DFT results

formula, space group, case, theory, result, experiment
InGa4As4Sb, R3m, "(11-20) surface, 4.1 Å film", DFT-PBEsol, ionization potential 5.1 eV, -
AgBiAsI, "R3m, #160", "point defect S_As, 25% S-doped", DFT-PBE, lattice constant a 4.102 Å; lattice constant c 24.34 Å; mean distance from the doped site to its 6 nearest neighbours 3.051 Å; change in volume per atom 0.728 %, -
NaBiTi2O6, R3, -, DFT-PBEsol, lattice constant a 5.449 Å; lattice constant c 13.56 Å; density 6.052 g/cm³; mean distance to the nearest neighbour 1.970 Å; mean distance from Ti to its 3 nearest neighbours 1.868 Å, "Na0.5Bi0.5TiO3 (alloy, rhombohedral perovskite, R3c): density 6.01 g/cm³ (ceramic, X-ray density, powder XRD Rietveld)"
InGaS3, "Cc, #9", -, PET-OMAD-S (machine-learned potential), shear modulus (Hill average) 17.05 GPa; Young's modulus (Hill average) 41.80 GPa; Poisson's ratio (Hill average) 0.226; longitudinal speed of sound in a polycrystal 3.505 km/s; transverse speed of sound in a polycrystal 2.086 km/s; elastic Debye temperature 239.1 K, -